Calculated properties

BaSrPd2Si2Ge4 (Amm2) / HSE06 / calculated bandgap 0.00 eV
Cu2HgTiSSe3 (Cm), [001], [010] shear strain component = +3% / PBEsol / calculated bandgap 0.16 eV
Al2SbBi (P-4m2) / MS0 / calculated bandgap 1.05 eV
ZnSiAs2 (I-42d), same cell size and shape as ZnSiP2 / M06-SX / calculated bandgap 1.50 eV [measured: unstrained ZnSiAs2 (chalcopyrite, I-42d): band gap = 1.7 eV (298 K)]
BeCdGeSO3 (P1) / r2SCAN+D3(BJ) / calculated bandgap 2.56 eV
barium gold arsenide (Ba2AuAs) (R-3m) / BEEF-vdW / calculated bandgap 0.74 eV
Al2Se2Te (I41md), at 2 GPa / OFR2 / calculated bandgap 2.50 eV
K4Na3LiS2Se2 (Fmm2) / vdW-DF-cx / calculated bandgap 2.43 eV
lead zinc selenide (PbZn3Se4) (P-43m), same cell size and shape as PbZn3S4 / HSE06 / calculated bandgap 0.87 eV
silver aluminum gallium oxide (Ag3AlGa2O6) (C2/m) / QSGW / calculated bandgap 3.14 eV
gadolinium copper oxide (GdCuO2) (P63/mmc), -3% biaxial strain in (0001), no Poisson relaxation / PBEsol / calculated bandgap 2.18 eV
intermetallic NbAg3 (P4/nmm) / r2SCAN / calculated bandgap 0.00 eV
B2Ga4As3Sb3 (P3m1) / LDA / calculated bandgap 0.00 eV
CdMg3S2Te2 (Pm) / HSE06 / calculated bandgap 1.85 eV
potassium nitride (KN3) (R-3m) / HSE06 / calculated bandgap 5.39 eV
cesium sodium selenide (CsNaSe) (P-6m2) / DD-PBE0 / calculated bandgap 3.17 eV
Li2CdGeSe2Te2 (C2) / LDA / calculated bandgap 0.98 eV
In4P3Sb (Amm2), +0.75% biaxial strain in the (100) plane / optB88-vdW / calculated bandgap 0.00 eV
Ca4Mg2Sb3As (Cm), on the lattice of Sr4Mg2Sb3As / HSE06 / calculated bandgap 1.53 eV
InGa3P2Sb2 (P3m1), biaxially strained by +1.5% in the (0001) plane / HSE06 / calculated bandgap 0.00 eV
Na4AuIBrCl (P2/m) / HSE06 / calculated bandgap 2.86 eV
Mg3V2O8 (Cmce), +1% biaxial strain in the (001) plane / DD-RSH-CAM / calculated bandgap 6.95 eV [measured: unstrained Mg3V2O8 (Cmce): optical gap = 3.85 eV (fundamental absorption boundary, optical absorption)]
magnesium lead sulfide (MgPb3S4) (C2/m) / DD-r2SCANH / calculated bandgap 1.31 eV
Cd3In2GaP3Se3 (Cm), +1.6% biaxial strain in (010), no Poisson relaxation / HSE06 / calculated bandgap 1.20 eV